| Compound | Symmetry | Case | Theory | Remark | Result |
|---|---|---|---|---|---|
| GaFe4Ti3 | P4/mmm | +4.5% biaxial strain in the (001) plane | WC | - | reflectivity at 589 nm 55.86 %; refractive index at 589 nm 4.222; extinction coefficient κ (λ = 589 nm) 3.316; refractive index at 193 nm 1.293; extinction coefficient κ (λ = 193 nm) 2.050 |
| Cu4AuCa2As3 | P-4m2 | -1.2% biaxial strain in the (001) plane | DFT-r2SCAN | doubtful | strain-induced change in total energy 1.583 meV/atom |
| PdRuP | F-43m | - | r2SCAN+rVV10 | - | E_form -0.52 eV/atom |
| NiCo2Ru | Cm | at 16 GPa | DFT (LDA) | - | magnetic moment per atom 0.38 μ_B/atom |
| TaSiC2 | P3m1 | - | PET-OMat-S (machine-learned potential) | - | E_form 0.04 eV/atom |
| NbTiN2 | P4/mmm | -0.8% biaxial strain in the (001) plane | vdW-DF-cx | doubtful | strain-induced change in total energy 3.237 meV/atom |
| Y6CAs2S3 | C2/m | on the lattice of Y6CP2S3 | DFT-r2SCAN | - | mean nearest-neighbour distance 2.662 Å; average distance from the As site to its 6 nearest neighbors 2.788 Å |
| Au3Pd4Cr | I4/mmm | - | PET-OMat-S (machine-learned potential) | - | isotropic shear modulus μ (Hill approximation) 42.98 GPa; Young's modulus E in the Hill approximation 116.8 GPa; C11 169.0 GPa; C12 111.5 GPa; C13 127.3 GPa; C33 173.6 GPa |